an isolated pair of neutral C and In atoms, lowest electronic state found by scalar-relativistic r2SCAN => energy of the next electron configuration found above the lowest at 0.15 Å separation 0.13 eV, energy of the next electron configuration found above the lowest at 0.2 Å separation 0.95 eV, energy of the next electron configuration found above the lowest at 0.25 Å separation 0.25 eV, energy of the next electron configuration found above the lowest at 0.3 Å separation 0.47 eV, energy of the next electron configuration found above the lowest at 0.35 Å separation 0.93 eV, energy of the next electron configuration found above the lowest at 0.4 Å separation 0.95 eV
isolated system of one neutral silicon atom and one neutral lutetium atom, lowest-energy electronic solution found by scalar-relativistic r2SCAN => energy of the next electron configuration found above the lowest at 0.25 Å separation 0.85 eV, energy of the next electron configuration found above the lowest at 0.3 Å separation 0.22 eV, energy of the next electron configuration found above the lowest at 0.35 Å separation 0.53 eV, energy of the next electron configuration found above the lowest at 0.6 Å separation 0.33 eV, energy of the next electron configuration found above the lowest at 0.7 Å separation 0.63 eV, energy of the next electron configuration found above the lowest at 0.8 Å separation 0.27 eV
an isolated pair of neutral P and Mn atoms, lowest electronic state found by scalar-relativistic r2SCAN => energy of the next electron configuration found above the lowest at 0.5 Å separation 0.88 eV, energy of the next electron configuration found above the lowest at 0.8 Å separation 0.35 eV, energy of the next electron configuration found above the lowest at 0.9 Å separation 0.28 eV, energy of the next electron configuration found above the lowest at 1 Å separation 0.08 eV, energy of the next electron configuration found above the lowest at 1.1 Å separation 0.05 eV, energy of the next electron configuration found above the lowest at 1.2 Å separation 0.09 eV
an isolated pair of neutral Na and Ru atoms, lowest electronic state found by scalar-relativistic r2SCAN => energy of the next electron configuration found above the lowest at 1.1 Å separation 0.95 eV, energy of the next electron configuration found above the lowest at 1.2 Å separation 0.03 eV, energy of the next electron configuration found above the lowest at 1.3 Å separation 0.62 eV, energy of the next electron configuration found above the lowest at 1.5 Å separation 0.89 eV, energy of the next electron configuration found above the lowest at 1.6 Å separation 0.28 eV, energy of the next electron configuration found above the lowest at 1.8 Å separation 0.29 eV